Computed values

PdCoSi₄ (P4/mmm, no. 123), +1.5% (001) biaxial strain / PET-OMAD-S (machine-learned potential) / volume 14.1 Å³ per atom